Computed values

| Formula | Symmetry | Method | Remark | Result |
|---|---|---|---|---|
| Al5InAs3P3 | P3m1 | PET-OMAD-S (machine-learned potential) | - | shear modulus (Hill average) 35.36 GPa; Young's modulus (Hill average) 91.08 GPa; elastic constant C11 125.0 GPa; elastic constant C12 48.67 GPa; elastic constant C13 39.50 GPa; elastic constant C33 139.0 GPa |
| TlKTe2 | I4/mcm | GGA-PBEsol | - | shear modulus (Hill average) 8.93 GPa; Young's modulus (Hill average) 23.08 GPa; elastic constant C11 31.71 GPa; elastic constant C12 13.26 GPa; elastic constant C13 8.99 GPa; elastic constant C33 41.44 GPa |
| CuPt2Ta | Pmmm | EAM (force field) | - | shear modulus (Hill average) 42.10 GPa; Young's modulus (Hill average) 118.2 GPa; Poisson's ratio (Hill average) 0.404; longitudinal speed of sound in a polycrystal 3.811 km/s; transverse speed of sound in a polycrystal 1.528 km/s; elastic Debye temperature 210.8 K |
| ScGaCu2S4 | I-42m | MACE-MPA-0 (machine-learned potential) | - | shear modulus (Hill average) 19.57 GPa; Young's modulus (Hill average) 53.67 GPa; elastic constant C11 88.46 GPa; elastic constant C12 70.64 GPa; elastic constant C13 58.47 GPa; elastic constant C33 79.26 GPa |
| Hg3Zn2S5 | Imm2 | PET-MAD-S 1.6 (machine-learned potential) | - | shear modulus (Hill average) 19.17 GPa; Young's modulus (Hill average) 52.10 GPa; Poisson's ratio (Hill average) 0.359; longitudinal speed of sound in a polycrystal 3.699 km/s; transverse speed of sound in a polycrystal 1.734 km/s; elastic Debye temperature 203.6 K |
| MoW2Nb3 | Amm2 | PET-OMat-S (machine-learned potential) | - | shear modulus (Hill average) 63.38 GPa; Young's modulus (Hill average) 173.8 GPa; Poisson's ratio (Hill average) 0.371; longitudinal speed of sound in a polycrystal 5.060 km/s; transverse speed of sound in a polycrystal 2.291 km/s; elastic Debye temperature 299.0 K |
| FeMn3 | Pm-3m | PET-OMAD-S (machine-learned potential) | - | shear modulus (Hill average) 124.2 GPa; Young's modulus (Hill average) 324.6 GPa; highest zone-centre vibration of the computed cell 221.3 cm⁻¹; energy of mixing from Fe and Mn in the Fm-3m structure -25.06 meV/atom; Poisson's ratio (Hill average) 0.306; longitudinal speed of sound in a polycrystal 7.049 km/s |
| RuLaSr2O6 | R-3 | MACE-MPA-0 (machine-learned potential) | not the ground state | shear modulus (Hill average) 35.24 GPa; Young's modulus (Hill average) 95.93 GPa; elastic constant C11 197.9 GPa; elastic constant C12 97.96 GPa; elastic constant C13 73.98 GPa; elastic constant C33 160.0 GPa |
| SnSi2Ge3 | I-4m2 | GFN1-xTB (tight binding) | - | shear modulus (Hill average) 31.53 GPa; Young's modulus (Hill average) 82.71 GPa; elastic constant C11 123.1 GPa; elastic constant C12 40.31 GPa; elastic constant C13 57.66 GPa; elastic constant C33 101.0 GPa |
| In2Cu2SeSTe2 | C2 | GGA-PBEsol | - | shear modulus (Hill average) 21.91 GPa; Young's modulus (Hill average) 58.44 GPa; highest zone-centre vibration of the computed cell 287.0 cm⁻¹; Poisson's ratio (Hill average) 0.334; longitudinal speed of sound in a polycrystal 3.885 km/s; transverse speed of sound in a polycrystal 1.941 km/s |
| Hf2ZrCo3Zn3In3 | Imm2 | GGA-PBEsol | - | shear modulus (Hill average) 42.00 GPa; Young's modulus (Hill average) 114.7 GPa; highest zone-centre vibration of the computed cell 225.8 cm⁻¹; energy of mixing from ZrCoZnIn and HfCoZnIn in the F-43m structure -0.435 meV/atom; Poisson's ratio (Hill average) 0.365; longitudinal speed of sound in a polycrystal 4.381 km/s |
| In3GaAs2Bi2 | Pmm2 | GGA-PBEsol | - | shear modulus (Hill average) 19.15 GPa; Young's modulus (Hill average) 50.36 GPa; Poisson's ratio (Hill average) 0.315; longitudinal speed of sound in a polycrystal 3.298 km/s; transverse speed of sound in a polycrystal 1.714 km/s; elastic Debye temperature 181.3 K |
| Lu2MgSiO6 | R-3 | MACE-MPA-0 (machine-learned potential) | - | shear modulus (Hill average) 69.67 GPa; Young's modulus (Hill average) 172.8 GPa; elastic constant C11 271.8 GPa; elastic constant C12 88.96 GPa; elastic constant C13 15.62 GPa; elastic constant C33 229.9 GPa |
| Bi4S4I3Cl | P3m1 | rVV10 | - | shear modulus (Hill average) 11.80 GPa; Young's modulus (Hill average) 30.46 GPa; elastic constant C11 57.99 GPa; elastic constant C12 20.70 GPa; elastic constant C13 13.04 GPa; elastic constant C33 27.35 GPa |
| PbTa2 | I4/mmm | PET-MAD-S 1.6 (machine-learned potential) | - | shear modulus (Hill average) 56.08 GPa; Young's modulus (Hill average) 147.6 GPa; elastic constant C11 223.0 GPa; elastic constant C12 138.4 GPa; elastic constant C13 82.57 GPa; elastic constant C33 175.4 GPa |
| Sb6O8S | R-3 | SevenNet-0 (machine-learned potential) | - | shear modulus (Hill average) 5.96 GPa; Young's modulus (Hill average) 16.37 GPa; elastic constant C11 55.05 GPa; elastic constant C12 22.29 GPa; elastic constant C13 6.17 GPa; elastic constant C33 30.27 GPa |
| Ag3AuSc4 | P4/mmm | PET-OMat-S (machine-learned potential) | - | shear modulus (Hill average) 23.45 GPa; Young's modulus (Hill average) 64.21 GPa; elastic constant C11 94.69 GPa; elastic constant C12 75.60 GPa; elastic constant C13 75.05 GPa; elastic constant C33 93.95 GPa |
| CdAuCuGeS3Te | P1 | PET-OMat-S (machine-learned potential) | - | shear modulus (Hill average) 17.69 GPa; Young's modulus (Hill average) 46.40 GPa; highest zone-centre vibration of the computed cell 333.1 cm⁻¹; energy of mixing from Cu2CdGeS3Te and Au2CdGeS3Te in the Cm structure 4.415 meV/atom; Poisson's ratio (Hill average) 0.311; longitudinal speed of sound in a polycrystal 3.329 km/s |
| Cu2Ag2Zn | I4/mmm | PET-OMat-S (machine-learned potential) | - | shear modulus (Hill average) 23.90 GPa; Young's modulus (Hill average) 66.69 GPa; elastic constant C11 130.5 GPa; elastic constant C12 83.97 GPa; elastic constant C13 103.6 GPa; elastic constant C33 109.7 GPa |
| ScAgSe2 | P-3m1 | GGA-PBEsol | - | shear modulus (Hill average) 25.40 GPa; Young's modulus (Hill average) 68.54 GPa; elastic constant C11 114.7 GPa; elastic constant C12 54.12 GPa; elastic constant C13 55.58 GPa |
| K2Na2Mg3ZnP4 | Fmm2 | GGA-PBEsol | - | shear modulus (Hill average) 19.71 GPa; Young's modulus (Hill average) 49.49 GPa; highest zone-centre vibration of the computed cell 352.8 cm⁻¹; energy of mixing from KNaMg2P2 and KNaZn2P2 in the P4mm structure 1.567 meV/atom; Poisson's ratio (Hill average) 0.255; longitudinal speed of sound in a polycrystal 5.000 km/s |
| MgY3S | Pm-3m | MACE-MPA-0 (machine-learned potential) | - | shear modulus (Hill average) 29.87 GPa; Young's modulus (Hill average) 76.92 GPa; elastic constant C11 134.5 GPa; elastic constant C12 23.23 GPa; elastic constant C44 19.17 GPa; Poisson's ratio (Hill average) 0.287 |
| InScN2 | P-4m2 | SevenNet-l3i5 (machine-learned potential) | - | shear modulus (Hill average) 43.50 GPa; Young's modulus (Hill average) 117.1 GPa; elastic constant C11 205.4 GPa; elastic constant C12 70.80 GPa; elastic constant C13 108.4 GPa; elastic constant C33 156.3 GPa |
| Ga3InSc2N6 | Pm | GGA-PBEsol | - | shear modulus (Hill average) 114.9 GPa; Young's modulus (Hill average) 291.2 GPa; Poisson's ratio (Hill average) 0.268; longitudinal speed of sound in a polycrystal 7.438 km/s; transverse speed of sound in a polycrystal 4.190 km/s; elastic Debye temperature 633.2 K |
| AlZnZr2 | P4/mmm | MACE-MPA-0 (machine-learned potential) | - | shear modulus (Hill average) 47.59 GPa; Young's modulus (Hill average) 123.5 GPa; elastic constant C11 139.6 GPa; elastic constant C12 73.15 GPa; elastic constant C13 85.22 GPa; elastic constant C33 150.0 GPa |
| SrLiSb | P4/nmm | PET-OMat-S (machine-learned potential) | - | shear modulus (Hill average) 24.39 GPa; Young's modulus (Hill average) 58.61 GPa; elastic constant C11 71.84 GPa; elastic constant C12 12.19 GPa; elastic constant C13 21.06 GPa; elastic constant C33 45.50 GPa |
| HgRbTlTe | F-43m | SevenNet-0+D3(BJ) (machine-learned potential) | - | shear modulus (Hill average) 4.89 GPa; Young's modulus (Hill average) 13.74 GPa; elastic constant C11 28.53 GPa; elastic constant C12 21.80 GPa; elastic constant C44 6.28 GPa; Poisson's ratio (Hill average) 0.405 |
| CuMgBa | P-6m2 | PET-OMAD-S (machine-learned potential) | - | shear modulus (Hill average) 7.47 GPa; Young's modulus (Hill average) 20.62 GPa; elastic constant C11 42.40 GPa; elastic constant C12 34.43 GPa; elastic constant C13 20.09 GPa; elastic constant C33 32.67 GPa |
| GaInCa6O2 | Fm-3m | MACE-MPA-0 (machine-learned potential) | - | shear modulus (Hill average) 30.43 GPa; Young's modulus (Hill average) 76.64 GPa; highest zone-centre vibration of the computed cell 298.9 cm⁻¹; Poisson's ratio (Hill average) 0.259; longitudinal speed of sound in a polycrystal 5.327 km/s; transverse speed of sound in a polycrystal 3.036 km/s |
| SrZn2GaGe | I4mm | PET-OMAD-S (machine-learned potential) | - | shear modulus (Hill average) 37.61 GPa; Young's modulus (Hill average) 92.90 GPa; elastic constant C11 105.5 GPa; elastic constant C12 26.07 GPa; elastic constant C13 39.78 GPa; elastic constant C33 104.8 GPa |
| Al2PtMo | P4/mmm | HSE06 hybrid DFT | doubtful: differences from other cells or methods may come from unequal k-meshes, smearings or other settings | shear modulus (Hill average) 82.58 GPa; Young's modulus (Hill average) 217.4 GPa; elastic constant C11 288.7 GPa; elastic constant C12 182.8 GPa; elastic constant C13 139.5 GPa; elastic constant C33 278.4 GPa |
| Ni2W | Immm | PET-OMat-S (machine-learned potential) | - | shear modulus (Hill average) 102.6 GPa; Young's modulus (Hill average) 269.8 GPa; Poisson's ratio (Hill average) 0.314; longitudinal speed of sound in a polycrystal 5.308 km/s; transverse speed of sound in a polycrystal 2.762 km/s; elastic Debye temperature 397.6 K |